Calculated properties

GGA-PBE run on chalcopyrite copper gallium diselenide(1 1 0) surface (space group I-42d, no. 122), 9.9 Å thin film finished: EA = 4.10 eV; vs observed: CuGaSe2 (I-42d): electron affinity 4 eV